Computed values

Compound; Space group; Case; Method; Remark; Result
monoclinic B4C; Cm; interstitial Co; HSE06; "a lower state may be missing; this method missed its lab check on levels"; emission width at 300 K (electron capture at charge +1) 0.42 eV
α-cristobalite SiO2 (101) with silanol number α_OH = 4.9 nm⁻² (single silanols); -; "C atom (in C6H15O3Si; bonded to 2 H, O and C; one of 3 alike) of the adsorbed product of the step O-H* + Si(OEt)4 → O-Si(OEt)3* + EtOH, areal coverage of 0.61 per square nanometer"; r2SCAN ΔSCF on r2SCAN+rVV10 geometries; "not checked against measurements; the product may have lower forms"; "core-level C 1s binding-energy shift (relative to C bonded to 2 H, O and C in gaseous Si(OEt)4) 0.20 eV; initial-state part of the C 1s shift (relative to C bonded to 2 H, O and C in gaseous Si(OEt)4) 0.76 eV; final-state (screening) part of the C 1s shift (relative to C bonded to 2 H, O and C in gaseous Si(OEt)4) -0.56 eV"
amorphous InGaZnO4; -; "O atom (bonded to 3 In and 1 Zn; 3.54 Å from the defect) at an O vacancy holding one H (charge +1; as H on metal; the missing O was bonded to 1 In, 1 Ga and 1 Zn; nearest metals Zn at 1.9 Å, Ga at 2.0 Å, In at 2.2 Å, Ga at 2.6 Å and Ga at 2.9 Å)"; r2SCAN; "such values missed their lab check; a learned potential made the glass"; "quadrupole coupling C_Q of ¹⁷O 2.28 MHz; field-gradient asymmetry η 0.70"
an isolated pair of neutral Na and Cs atoms; -; lowest electronic state found, relative to the separate atoms; scalar-relativistic r2SCAN; not checked against measurements; interaction energy (3.25 Å apart) -0.252 eV
amorphous In2O3; -; "In atom (bonded to 5 O; 3.22 Å from the defect) at interstitial H (charge -1; as a hydroxyl; nearest metals In at 2.6 Å, In at 2.7 Å, In at 3.0 Å, In at 3.1 Å and In at 3.2 Å)"; LAK on r2SCAN geometries; "such values missed their lab check, which had only other elements; a learned potential made the glass; it may ionize in a larger cell; metals trap two of the electrons, and in HSE06 such forms are almost never as stable as charge +1; includes a lasting rearrangement of the glass"; quadrupole coupling C_Q of ¹¹⁵In 263 MHz
free-standing Hf0.5Zr0.5O2 slab (parent phase: tetragonal P42/nmc, orientation: (001), cation layers: 6); -; indexed using lattice parameters 3.6, 3.6 and 5.2 Å, alternating planes of hafnium and zirconium, uptake of 2 HCl per 26 Å² cell on each face; HSE06 on r2SCAN+rVV10 geometries; "not checked against measurements; sensitive to the arrangement of H"; "magnitude of the difference between its faces' vacuum levels 0.00 eV; change in ionisation energy from the bare film (from the bulk band edge, mean of both faces) 1.03 eV"
hcp Ru; P63/mmc; interstitial H, in the lowest form on its migration path; PBEsol; this method missed its lab check; isotropic principal value of the elastic dipole (positive if it expands the crystal) 4.7 eV
production of NSi2H6⁻ plus InCl2 by dissociative attachment of a free electron to vapor-phase InCl2(NSi2H6); -; -; B2GP-PLYP-D3(BJ)//ωB97X-D3(BJ); not checked against measurements; thermochemical threshold energy at 0 K 0.39 eV
Cu monomer on W(110) with a quarter of the first-layer atoms replaced by Mg; -; -; RPBE; "the same calculation in r2SCAN+rVV10 missed its lab check on metal adatoms; the added element's arrangement is assumed"; adsorption energy from the free atom (negative if bound) -3.264 eV
MoO2(acac)(a) → MoO2(a) + acac(a) on molybdenum(110); -; acac: acetylacetonate; r2SCAN+rVV10//rev-vdW-DF2; this method puts whole depositions too far uphill; reaction energy (each species adsorbed separately) -0.35 eV
cubic La4Rh3; I-43d; r2SCAN-optimized geometry; HSE06 + Boltzmann transport with a constant mean free path; the same calculation in r2SCAN missed its lab check; ordinary weak-field Hall coefficient at 295 K (negative if electron-like) -1.60 ×10⁻¹⁰ m³/C
gas-phase dissociative electron attachment e⁻ + La(OMe)2 → La(OMe)⁻ + OCH3; -; -; PBE0-D3(BJ)//ωB97X-D3(BJ); not checked against measurements; thermochemical threshold energy at 0 K 4.05 eV
amorphous Al2O3 film surface with an areal OH density of 7.2/nm²; -; reaction RuCpEt(CO)2 → Ru(C5H5)Et(CO)* + CO (RuCpEt(CO)2 = dicarbonyl(cyclopentadienyl)(ethyl)ruthenium), lateral cell area 1.11 nm², under 10 Pa of gas; transition-state theory on optB88-vdW//r2SCAN+rVV10; "r2SCAN+rVV10 missed its lab check on sticking probabilities; includes a surface proton's move; one patch of a glass that a learned potential made; the slab has a lower form; with estimated vibrations"; log10 of the rate constant of the reaction from the adsorbed state in s⁻¹ (250 °C) -5.9
BAs; F-43m; antiphase boundary on (110), after sliding sideways from the ideal structure, under 2% tensile biaxial strain in the plane; LDA on r2SCAN geometries; not checked against measurements; fault energy 264 mJ/m²
Si; -; complex of substitutional Au and substitutional C, charge 0, Cs but nearly C3v symmetry, local vibrational mode: the highest of 2; r2SCAN; -; "share of the mode's kinetic energy (on the defect's C) 0.79; share of the mode's kinetic energy (on a Si 1.94 Å from the defect's C, the highest in share of 3 such) 0.13; share of the mode's kinetic energy (on a Si 1.94 Å from the defect's C, the 2nd highest in share of 3 such) 0.04; share of the mode's kinetic energy (on a Si 1.94 Å from the defect's C, the 3rd highest in share of 3 such) 0.03; angle of the motion from a ⟨111⟩ direction (for the defect's C) 20 degrees"
monoclinic Ru4Al13; C2/m; -; RPBE//rev-vdW-DF2; -; harmonic enthalpy of formation at 298 K -0.502 eV/atom
bare, unpassivated (10-10) AlN; -; "surface N atom (bonded to 2 Al, and to Mo of the adsorbate; 0.2 Å above the adsorbate-free surface's top heavy atom) beside reacted MoO2Cl2 (split into ClMoO2 (on Al and N) and Cl (on Al)), areal coverage of 1.08 per square nanometer"; r2SCAN on r2SCAN+rVV10 geometries; other products may be lower; "Bader charge of N (ground state) -1.74 e; Bader charge of N (with the core hole, counting its charge) -1.43 e"
the aqueous cleavage of the Si-O bond of SiF3-OSi(OH)F2 (a cluster model of SiO2) by water; -; 3 further explicit waters, in pure water, associative path; ωB97M-V/C-PCM//B3LYP-D4; "this method missed its lab check; no saddle was found, so a constrained structure stands in for it; in ωB97M-V/SMD it lies below a neighboring minimum, so is no barrier from that side"; Gibbs energy of the first transition state relative to the separated reactants (Si-O forms, 25 °C) 14.3 kJ/mol
an adlayer of CH3C on Si-terminated IrSi(011) (axes b < a < c); -; 1.57 nm² cell; rev-vdW-DF2; the surface itself rearranges; "work function (7.6 per nm²) 3.59 eV; mean Bader charge per adsorbate (7.6 per nm²) -0.95 e; work function (8.9 per nm²) 3.50 eV; mean Bader charge per adsorbate (8.9 per nm²) -0.86 e; work function (9.5 per nm²) 3.36 eV; mean Bader charge per adsorbate (9.5 per nm²) -0.82 e"
isolated system of one neutral calcium atom and one neutral lead atom; -; screened-to-unscreened ratio of the internuclear potential, for the lowest state found; scalar-relativistic r2SCAN; not checked against measurements; "screening function (0.7 Å apart) 0.0223; screening function (0.8 Å apart) 0.0155; screening function (0.9 Å apart) 0.0111"
NH2* + O* → NH* + OH* on NiAl(110) (Al/Ni termination); -; -; RPBE//rev-vdW-DF2; not checked against measurements; reaction energy (each species adsorbed separately) 0.26 eV
3-atom Cu cluster on hydroxylated monoclinic HfO2(-111), with 2.3 terminal OH and 2.3 bridging OH per nm²; -; lowest-energy isomer identified, without surface reaction; r2SCAN+rVV10; this method missed its lab check; "binding energy per atom against isolated adatoms (positive if bound) 1.06 eV; energy to detach one atom as an isolated adatom 1.01 eV; energy per atom relative to the bulk metal 1.65 eV; binding energy per atom against free atoms (positive if bound) 2.48 eV"
amorphous mixed oxide of indium, gallium and zinc in the atomic proportions 1:1:4; -; "O atom (bonded to 2 In, 1 Ga and 1 Zn; 3.99 Å from the defect) at an O vacancy (charge 0; the missing O was bonded to 1 Ga and 2 Zn; nearest metals Zn at 1.5 Å, Ga at 1.6 Å, Zn at 1.8 Å, Zn at 3.4 Å and In at 3.6 Å)"; HSE06 on r2SCAN geometries; "such values missed their lab check; a learned potential made the glass"; quadrupole coupling C_Q of ¹⁷O 3.65 MHz
Ir(CH2CHCH2)2* + H* → Ir(CH2CHCH2)* + CH3CHCH2* on IrAl(110) (Al/Ir termination); -; -; harmonic transition-state theory on r2SCAN+rVV10//rev-vdW-DF2; "the same calculation in rev-vdW-DF2 missed its lab check on barriers; a bond is so stretched that an adsorbate may be little more than its pieces; the path may not begin at the reactant's pose"; "log10 of the forward rate constant in s⁻¹ (200 °C, per site at unit coverages) 2.0; log10 of the forward rate constant in s⁻¹ (300 °C, per site at unit coverages) 3.9; log10 of the forward rate constant in s⁻¹ (400 °C, per site at unit coverages) 5.2"